r2SCAN run on orthorhombic InBiTe(010) slab in Pnma, film thickness 8.9 Å finished: electron affinity = 4.3 eV
HSE06 run on hexagonal SrPdTe(11-20) slab in P-6m2, film thickness 6.9 Å finished: electron affinity = 3.1 eV
PBEsol run on orthorhombic Cu2HgGeS2Te2(110) slab in Fmm2, film thickness 11.6 Å finished: electron affinity = 4.6 eV
vdW-DF-cx run on monoclinic Ga2AlP3(010) slab in Cc, film thickness 5.8 Å finished: electron affinity = 5.0 eV